Calculated properties

RuCp2 adsorbed on Ru(0001), with a quarter layer of O in hcp hollows (2×2) (molecularly adsorbed at 0.99 per nm²) was studied in rev-vdW-DF2, where its length of the shortest adsorbate-to-surface C-Ru bond equals 2.38 angstrom.